VPt2S6 (space group C2/m) / rVV10 / lowest Γ-point phonon frequency excluding acoustic modes (imaginary reported as negative): -150.3 1/cm
Ba2AgAs (space group R-3m, No. 166) / DFT (LDA) / theoretical band gap: 0.65 eV